DFT results

r2SCAN run on PtIn3 (Cmcm) finished: shear modulus = 33.2 GPa, Young's modulus = 88.5 GPa, Poisson ratio = 0.33, density = 10.4 g/cm³, hydrostatic bulk modulus = 87.8 GPa, universal anisotropy index = 1.0